HISS predicts that vacant O site near the boundary between non-crystalline Al2O3 and non-crystalline InGaZn4O7 (1.4 Å from interface 2 in a-InGaZn4O7, coordinated by 2 In and 2 Zn) (remark: one site in one model; the glass itself may hold the carrier; not converged with the cell's size; a lower structure may be missing; the same calculation in HSE06 missed its lab check) has a defect level (+2/0) above EV of a-InGaZn4O7 of 2.96 eV. PBE0-D3(BJ)//ωB97X-D3(BJ) predicts that the gas-phase ion-pair formation e⁻ + MoO2Et → MoO2⁻ + C2H5⁺ + e⁻ (remark: not checked against measurements) has a 0 K thermochemical threshold energy of 9.18 eV. DFT (LDA) predicts that P21/c Hf0.5Zr0.5O2 with 6.25% of the cations replaced by Co, charge-balanced by O vacancies at 3.12% site concentration (zero external stress, random alloy modelled by one Hf15Zr15Co2O62 SQS) (remark: not checked against measurements) has an energy relative to the polar orthorhombic Pca2_1 phase of -47.2 meV per formula unit. scalar-relativistic ωB97M-V predicts that an isolated pair of neutral Tc and Sn atoms (lowest electronic state found, relative to the separate atoms) (remark: not checked against measurements) has an energy relative to the separated atoms at R = 0.35 Å of 8437.7 eV, an energy relative to the separated atoms at R = 0.4 Å of 5789.2 eV, an energy relative to the separated atoms at R = 0.45 Å of 4152.2 eV, an energy relative to the separated atoms at R = 0.5 Å of 3081.2 eV, an energy relative to the separated atoms at R = 0.6 Å of 1767.2 eV and an energy relative to the separated atoms at R = 0.7 Å of 1019.3 eV. DD-r2SCAN predicts that a vacancy–Si defect pair (V_N–Si_N) in beta-Si3N4 (first N site 3-coordinate by Si, mean 1.73 Å, second N site 3-coordinate by Si, mean 1.74 Å, spin-only moments 0 μB (charge +2) and 1 μB (charge +1), charge +2 in a higher-lying local minimum) (remark: such barriers missed their lab check, and real ones can be far lower) has a Marcus barrier for hole capture in charge state +1 of 0.16 eV. PBE0-D3(BJ) gives the gas-phase reaction Sc(iPr-amd)3 → Sc(iPr-amd)2 + iPr-amd (iPr-amd: N,N'-diisopropylacetamidinato) (remark: not checked against measurements) a bond dissociation energy at 298 K (as an enthalpy) of 456.6 kJ mol⁻¹ and a reaction entropy change at 298 K, 1 bar of 246 J/(mol K). r2SCAN-D4//ωB97X-D3(BJ) predicts that the gas-phase dissociative ionization e⁻ + Ni(C2Me2)(CO)2 → Ni(CO)2 + MeC≡CMe⁺ + 2 e⁻ (C2Me2: 2-butyne) (remark: not checked against measurements) has a 0 K thermochemical threshold energy of 10.83 eV. DFT (r2SCAN) predicts that GaPdSc (Pnma) (r²SCAN geometry, b < a < c setting) has a ballistic-limit conductance per cross-sectional area, current crossing the (001) plane of 0.413 ×10¹⁵ S/m², a ballistic-limit conductance per cross-sectional area, current crossing the (100) plane of 0.660 ×10¹⁵ S/m², a ballistic-limit conductance per cross-sectional area, current crossing the (010) plane of 0.536 ×10¹⁵ S/m², a ballistic-limit conductance per cross-sectional area, current crossing the (110) plane of 0.626 ×10¹⁵ S/m², a ballistic-limit conductance per cross-sectional area, current crossing the (101) plane of 0.613 ×10¹⁵ S/m² and a ballistic-limit conductance per cross-sectional area, current crossing the (011) plane of 0.511 ×10¹⁵ S/m².